Simulation summary

tetragonal Y₄HfN₅ [I4/m] was studied in PET-MAD-S 1.6 (machine-learned potential), where its formation energy equals -2.01 eV per atom.
La2Mn2CSi2 [C2/m] was studied in DFT-LDA (remark: doubtful: it includes the strain energy of another functional's geometry), where its formation energy equals -0.54 eV per atom.
Within MACE-MPA-0 (machine-learned potential), Ge2ZnS2Te [P-3m1] is found to have a formation energy of -0.20 eV per atom.
Within MACE-MPA-0 (machine-learned potential), MoP2 [C2/m] is found to have a formation energy of -0.47 eV per atom.
hexagonal ScNi₃B₂ [P6/mmm] was studied in PET-OMat-S (machine-learned potential), where its formation energy equals -0.50 eV per atom.
monoclinic Mg₆Te₅Se [C2/m] was studied in DFT (r2SCAN), where its formation energy equals -1.05 eV per atom.
Within BEEF-vdW, rhombohedral HfZr₃TiO₁₀ [R3m] (remark: doubtful: it includes the strain energy of another functional's geometry) is found to have a formation energy of -3.29 eV per atom.
Within SCAN, monoclinic GaTaO₄ [C2/m] (remark: doubtful: it includes the strain energy of another functional's geometry) is found to have a formation energy of -2.69 eV per atom.
Within PET-OMat-S (machine-learned potential), trigonal Pd₆PtGe₄ [P3m1] is found to have a formation energy of -0.40 eV per atom.
Within DFT-LDA, orthorhombic PbHgSe₂ [Amm2] (remark: doubtful: it includes the strain energy of another functional's geometry) is found to have a formation energy of -0.20 eV per atom.
NiCu4S5 [I-4] was studied in MACE-MPA-0 (machine-learned potential), where its formation energy equals -0.23 eV per atom.
orthorhombic CoAg₅ [Cmmm] was studied in DFT-LDA (remark: not the ground state; doubtful: it includes the strain energy of another functional's geometry), where its formation energy equals 0.31 eV per atom.
Within hybrid DFT (HSE06), monoclinic La₄SnSbTe₂ [P2/m] is found to have a formation energy of -1.58 eV per atom.
Within r2SCAN+rVV10, cubic Hf₃TaN [Pm3̄m] is found to have a formation energy of -0.84 eV per atom.
Within DFT (PBEsol), trigonal Rh₅Cu [P3̄m1] is found to have a formation energy of 0.03 eV per atom.
Within PET-OMAD-S (machine-learned potential), tetragonal Ta₄Al₃ [I4/mmm] is found to have a formation energy of -0.09 eV per atom.